DFT results

## tetragonal Zr₄Ir [I4/m]
r2SCAN results
enthalpy of formation: -0.40 eV per atom

## BOS [P1]
r2SCAN+rVV10 results
enthalpy of formation: -1.50 eV per atom

## rhombohedral La₂Mn₂Co₁₅ [R3̄m]
r2SCAN results
enthalpy of formation: -0.02 eV per atom

## tetragonal Fr₂(HF₂)F₂ [P4/mmm]
r2SCAN results
enthalpy of formation: -2.19 eV per atom

## trigonal La₂NiSiI₂ [P3m1]
r2SCAN+rVV10 results
enthalpy of formation: -1.28 eV per atom

## tetragonal ScZrAl [P4/nmm]
r2SCAN results
enthalpy of formation: -0.32 eV per atom

## tetragonal Zr₅MoZn₄ [P4/mmm]
r2SCAN results
enthalpy of formation: -0.27 eV per atom

## LiCuNiF6 [P42nm]
r2SCAN+U results
enthalpy of formation: -2.22 eV per atom

## monoclinic CuPd₃F₉ [Cc]
r2SCAN+U results
enthalpy of formation: -1.41 eV per atom

## monoclinic TlMnCr₂O₈ [C2/m]
r2SCAN+U results
enthalpy of formation: -1.68 eV per atom

## orthorhombic RbNaVTe₃ [Cmcm]
r2SCAN+rVV10 results
enthalpy of formation: -0.78 eV per atom

## orthorhombic SrAu₂As₄ [Fddd]
r2SCAN+rVV10 results
enthalpy of formation: -0.42 eV per atom

## orthorhombic YPd₆Au₆ [Immm]
r2SCAN results
enthalpy of formation: -0.29 eV per atom

## monoclinic La₅Al₄ [C2/m]
r2SCAN results
enthalpy of formation: -0.38 eV per atom

## trigonal CsCeTeSe [P3̄m1]
r2SCAN+rVV10 results
enthalpy of formation: -1.84 eV per atom

## tetragonal LaIn₈ [I4/mmm]
r2SCAN results
enthalpy of formation: -0.21 eV per atom

## monoclinic C₂H₁₀Cl₂N₂O [P2₁/c]
r2SCAN+rVV10 results
enthalpy of formation: -0.47 eV per atom

## orthorhombic CrSI [Pmmn]
r2SCAN+rVV10 results
enthalpy of formation: -0.86 eV per atom

## orthorhombic La₂Co [Pnma]
r2SCAN results
enthalpy of formation: -0.03 eV per atom

## Rb2ThMo3O12 [C2/c]
r2SCAN results
enthalpy of formation: -2.56 eV per atom

## rhombohedral CaNi₂RhGa₄ [R3̄m]
r2SCAN results
enthalpy of formation: -0.49 eV per atom

## rhombohedral Ca₃PtZn₈ [R3̄m]
r2SCAN results
enthalpy of formation: -0.43 eV per atom

## Na2MoReO6 [P21/c]
r2SCAN+U results
enthalpy of formation: -2.04 eV per atom

## orthorhombic Sr₂MnZrSe₅ [Cmc2₁]
r2SCAN+rVV10 results
enthalpy of formation: -1.77 eV per atom